At the GGA-PBEsol level, rocksalt zinc oxide (under uniaxial strain of +2% in the [110] direction) shows a lowest optical phonon at the zone centre (negative if imaginary) of 202.0 cm⁻¹. According to GGA-PBEsol, Re (space group P63/mmc) (+1% uniaxial strain along [0001]) has a lowest optical phonon at the zone centre (negative if imaginary) of 86.56 cm⁻¹. At the GGA-PBEsol level, Au2Zn (space group Fd-3m) shows a lowest optical phonon at the zone centre (negative if imaginary) of -60.64 cm⁻¹. According to GGA-PBEsol, anatase titanium dioxide (space group I4_1/amd) has a lowest optical phonon at the zone centre (negative if imaginary) of 134.6 cm⁻¹.